Calculated properties

Q: What does r²SCAN + T-matrix and Boltzmann transport give for a S dopant on an O site in beta-Ga$_{2}$O$_{3}$ (threefold-coordinated O site with two octahedral Ga neighbors, charge state +2, S relaxed off-site, no free-carrier scattering, 1×10²⁰ defects/cm³, direction-averaged) (remark: this method missed its lab check on dopants that give free carriers; the defect's scattering is probably a little low)?
A: The κ$_{L}$ (300 K, defect IFC perturbation only) is 14.8 W m-1 K-1.

Q: What does r²SCAN+rVV10 + harmonic transition-state theory on rescaled rev-vdW-DF2 geometries and vibrations give for migration of the F atom deeper into Ru at its (0001) surface (the most weakly bound atom of an adsorbed layer of 5.2 F atoms/nm² (3 per cell), with the others left on the surface, from its most stable site on the surface to that 2.15 to 4.3 Å deep) (remark: not checked against measurements; the saddle leads to a state with a displaced host atom; the saddle leads to a state with another adatom moved)?
A: The log10 of the rate coefficient in 1/s at 200 °C is -73.0, the log10 of the rate coefficient in 1/s at 300 °C is -58.2 and the log10 of the rate coefficient in 1/s at 400 °C is -47.9.

Task: estimate the r²SCAN+rVV10//rev-vdW-DF2 result for the SiH$_{3}$Cl* → SiH$_{3}$* + Cl* step on Si-terminated TaSi$_{2}$(10$\bar{1}$2) at a N(CH$_{3}$)$_{2}$ precoverage of 3.9 nm⁻² (cell cross-section 1.53 nm^2) (remark: the same calculation in rev-vdW-DF2 missed its lab check on clean surfaces' barriers; the layer rearranges into a higher form than its reference, and a lower one may exist).
Answer: E$_{TS}$ relative to the gas-phase reactant 0.64 eV

Task: estimate the harmonic transition-state theory on rev-vdW-DF2 result for the reaction H2* → 2 H* on Al-terminated RuAl(100) precovered with 7.4 CH3 per nm² (1.07 nm² cell) (remark: this method missed its lab check on clean surfaces' barriers; a stray imaginary mode, so a lower structure may lie near).
Answer: log10 of the rate constant of the forward reaction in s⁻¹ at 200 °C -0.5, log10 of the rate constant of the forward reaction in s⁻¹ at 300 °C 1.1 and log10 of the rate constant of the forward reaction in s⁻¹ at 400 °C 2.3

Task: estimate the DFT (r2SCAN) result for a B dopant on a Mg site paired with a B dopant on a Mg site in MgO (charge +2, Ci symmetry, local vibrational mode: the 8th highest of 8, shared by the defect's B and B).
Answer: fractional contribution to the mode's kinetic energy from the defect's other boron atom 0.30, KE(B)/KE(mode) for one of the defect's two B atoms 0.28, fractional contribution to the mode's kinetic energy from the larger contributor of 2 oxygen atoms 1.42 Å from the defect's boron 0.05, fractional contribution to the mode's kinetic energy from the larger contributor of 2 oxygen atoms 1.38 Å from the defect's boron 0.05, proportion of the vibrational mode's kinetic energy carried by an O neighbour 1.42 Å away from the B of the defect (lesser share of 2 such neighbours) 0.04 and fractional contribution to the mode's kinetic energy from the larger contributor of 2 oxygen atoms 1.41 Å from the defect's boron 0.04

Task: estimate the hybrid DFT (HSE06) result for interstitial oxygen near the interface of SiO$_{2}$ with Si$_{0.5}$Ge$_{0.5}$(001) pseudomorphically strained to Si (7.0 Å into the Si0.5Ge0.5 from interface 2, bonded to 2 Si at charge 0) (remark: one site in one model; shallow levels aren't counted).
Answer: thermodynamically stable charge state for all Fermi levels in the Si$_{0.5}$Ge$_{0.5}$ gap 0.00 e

Task: estimate the r²SCAN+rVV10 result for originally adsorbate-free Si(111) in the (2×2) adatom/rest-atom reconstruction, with 3.9 I nm⁻² added by adsorption (1.53 nm^2 surface supercell) (remark: a rebuilt layer, which a real surface needn't reach; from a provisional projection).
Answer: arithmetic mean of the I-Si ICOHP over added I atoms bonded to 1 Si -5.38 eV and mean ICOBI per I–Si bond, added I with 1 Si neighbours 0.93

Task: estimate the DFT (r2SCAN) result for an O atom (neighbours Zn at 1.88 Å (which has 3 O), In at 2.04 Å (3 O), In at 2.15 Å (6 O); 2.84 Å from the defect) at an O vacancy holding one H (charge 0; as H on metal; the missing O was bonded to 1 In, 1 Ga and 1 Zn; nearest metals Ga at 2.0 Å, In at 2.1 Å, Zn at 2.5 Å, Zn at 3.3 Å and Zn at 3.7 Å) in amorphous mixed oxide of indium, gallium and zinc in the atomic proportions 5:1:6 (remark: not checked against measurements; a learned potential made the glass; it may ionize in a larger cell; this form is never the stable one in HSE06).
Answer: one-third of the trace of the ¹⁷O hyperfine tensor -22.2 MHz, principal value of A(¹⁷O) with the smallest magnitude -11.1 MHz, principal value of A(¹⁷O) with the second-largest magnitude -11.6 MHz and ¹⁷O HFC tensor principal value of greatest magnitude -43.8 MHz

Q: What does r²SCAN+rVV10 give for the reaction MeOH → OMe* + H* (dissociative adsorption) on bare, siloxane-bridged (0001) surface of α-quartz SiO$_{2}$ (slab area 1.44 nm² per cell) (remark: not checked against measurements)?
A: The reaction energy from infinitely separated reactants to the product, best site found is -0.78 eV.

Task: estimate the PBEsol on HSE06 geometries result for an Y dopant on a Zr site in zircon-type ZrSiO$_{4}$ (charge 0, spin 1/2, about C1 symmetry, nucleus: Zr with 8 O at 2.06 to 2.31 Å, 2.13 Å from the atom with the most spin) (remark: the defect's images may have set the spin's place; the isotropic part is numerically unsure by about 3 MHz; the isotropic part lacks core polarization).
Answer: ⁹¹Zr isotropic hyperfine coupling constant 7.03 MHz

Q: What does ωB97M-V//ωB97X-D3(BJ) give for gaseous PtCl2(PMe3)⁺ (cation of: dichloro(trimethylphosphine)platinum)?
A: The lowest-energy spin multiplicity is 2.

Task: estimate the ωB97M-V//ωB97X-D3(BJ) result for the gas-phase protolysis Ti(CH3)2Cp2 + HCOOH → Ti(HCOO)(CH3)2Cp + CpH.
Answer: Eckart tunnelling factor κ at 100 °C for the highest TS 4.8, Eckart tunnelling factor κ at 200 °C for the highest TS 2.4, Eckart tunnelling factor κ at 300 °C for the highest TS 1.8 and Eckart tunnelling factor κ at 400 °C for the highest TS 1.5